Simulation summary

r²SCAN+rVV10 run on bilayer of GaSe-type Ga2SSe (S-Ga-Ga-Se from the bottom) in AbbA AbbA stacking, stacking notation starts at the bottom, capitals mark anions (remark: not checked against measurements) finished: ΔE_stack w.r.t. AbbA BccB = 65.31 meV per unit cell, vdW gap d_vdW (atomic plane to atomic plane) = 3.894 Å, electrostatic potential offset between vacuum plateaus (top minus bottom) = 449.8 mV